First-principles data

Crystal & Case & Theory & Remark & Solute segregation energy, referenced to a substitutional site in bulk Cu (negative values favour segregation) [eV] \\
\hline
P at the fcc Cu Σ7 (321)[-111] symmetric tilt GB & replacing Cu at the most compressed boundary site, coverage of one solute atom per 0.96 nm² & r²SCAN & this method missed its lab check & -0.90 \\